HSE06 + spin-orbit coupling run on In0.1875Al0.0625Ga0.75P0.0625Sb0.9375/InAs0.75Sb0.25 on InAs(001) finished: CBO (InAs0.75Sb0.25 relative to In0.1875Al0.0625Ga0.75P0.0625Sb0.9375) = -0.781 eV, VBO (In0.1875Al0.0625Ga0.75P0.0625Sb0.9375 relative to InAs0.75Sb0.25) = 0.293 eV, calculated bandgap of In0.1875Al0.0625Ga0.75P0.0625Sb0.9375 = 0.551 eV, calculated bandgap of InAs0.75Sb0.25 = 0.0625 eV